First-principles data

Q: What does optB88-vdW//r2SCAN+rVV10 give for the reaction Mo(CO)6 → Mo(CO)5* + CO* at a full inhibitor layer of butylamine (bound by BuNH2 → C4H10N* + ½ H2; 5.9 per nm²) on bare Mo(110) (1.54 nm² cell) (remark: not checked against measurements; the inhibitors move aside, over an unknown barrier; the top may be a constrained point on the way into the layer)?
A: The TS energy relative to separated reactants is 3.30 eV and the increase in TS energy caused by the inhibitor, relative to the uninhibited surface, each at its best site is 7.62 eV.

Task: estimate the r²SCAN result for a Te-on-O substitution (Te(O)) in monoclinic HfO2 (on the O site with 4 Hf neighbours at a mean 2.20 Å, net spin 0 μB at charge +4 and 1 μB at charge +3) (remark: it has rearranged away from the named sites; one charge is never the lowest (negative U); an unsure charge correction).
Answer: mass-weighted atomic displacement between the relaxed +4 and +3 charge states 3.85 amu^½ Å and maximum ionic displacement between the +4 and +3 charge states 0.26 angstrom

Task: estimate the r2SCAN+rVV10//rev-vdW-DF2 result for adsorbed SiHCl2 on the Si-terminated (111) surface of C54-phase TiSi2 at a N(CH3)2 precoverage of 3.7 nm⁻² (1.36 nm² cell) (remark: the same calculation in rev-vdW-DF2 missed its lab check on clean surfaces; the layer rearranges into a higher form than its reference, and a lower one may exist).
Answer: ΔEf (vs. HCl(g), SiH4(g), H2(g)) -2.04 eV and adsorption energy penalty vs. the clean surface (positive = weaker binding) 0.26 eV

Task: estimate the r2SCAN on HSE06 geometries result for a B–As defect pair (B(Si)–As(Si)) in alpha-quartz SiO2 (P3221, trigonal) (charge -1, spin 1/2, about C1 symmetry, nucleus: O with 1 Si at 1.61 Å and 1 As at 1.75 Å, 1.75 Å from the atom with the most spin) (remark: this charge is never the stable one; in a test radical the isotropic part was over 25% off the all-electron value).
Answer: isotropic part of the ¹⁷O hyperfine tensor -27.3 MHz and ¹⁷O anisotropic hfi parameter (A∥ − a)/2 -7.30 MHz

Q: What does PBE0-D3(BJ)//ωB97X-D3(BJ) give for dissociative electron attachment to gas-phase RuI(CO) yielding I⁻ and Ru(CO) (remark: not checked against measurements; a ground state's spin is unsure)?
A: The thermodynamic threshold (T = 0 K) is -0.45 eV.

Q: What does r2SCAN+rVV10 give for restructured amorphous Al2O3 bearing OH groups, of which 0.9 per nm² have been replaced with fluorine (1.11 nm² cell) (remark: one patch of a glass that a learned potential made)?
A: The vacuum potential energy step change from the unmodified surface, relative to the deep-slab potential is 0.18 eV.

Q: What does LDA give for a stack of α-In2Se3-type Ga2Se3 (fourfold side down), α-In2Se3-type Ga2Se3 (fourfold side down) and α-In2Se3-type Ga2Se3 (fourfold side up) (bottom to top) in AbBcA BcCaB CbAaC stacking (sites lettered from the bottom, anions in capitals) (remark: not checked against measurements; rough, as the gap is nearly or fully closed; the LDA lacks long-range dispersion)?
A: The binding energy per interface between layers is 10.51 meV/Å^2.

Task: estimate the ωB97M-V/SMD//B3LYP-D4 result for the reaction of the F⁻ anion with Ge(SiH3)F2–SiH3 (model compound for SiGe) that cleaves the Ge–Si linkage in water (3 further explicit waters, etchant at 1 mol/L, associative path) (remark: this method missed its lab check; B3LYP-D4 and ωB97M-V disagree, so the saddle may be misplaced; ωB97M-V's barriers for Ge and SiGe are far above those from measured etch rates).
Answer: free energy of activation ΔG_act (25 °C, max. rise from reactants or any prior minimum) 131.4 kJ mol⁻¹, log10 k (Eyring, per bond, k in s⁻¹, 25 °C, 1 M etchant) -10.2 and log_10 of the per-bond second-order Eyring rate constant (M⁻¹ s⁻¹) at 25 °C in the dilute limit -10.2